DFT results

Compound  Symmetry  Case  Method  Remark  Result
TiAs$_{2}$O$_{6}$F$_{2}$  P-3m1, trigonal  -  GAM  -  average high-frequency dielectric constant 3.584; polarization-averaged long-wavelength refractive index 1.893; birefringence (n$_{e}$ − n$_{o}$) -0.326
GaB$_{4}$As$_{3}$PSb  P1, triclinic  -  DFT (PBEsol)  -  average high-frequency dielectric constant 11.49; polarization-averaged long-wavelength refractive index 3.390
HInSe$_{2}$  R3m, rhombohedral  -  DFT (PBEsol)  doubtful  average high-frequency dielectric constant 7.802; polarization-averaged long-wavelength refractive index 2.793
Ga$_{5}$AlN$_{6}$  Cmmm, orthorhombic  (001)-plane biaxial strain: +2%, cell clamped out of plane  DFT (PBEsol)  doubtful  average high-frequency dielectric constant 8.066; polarization-averaged long-wavelength refractive index 2.840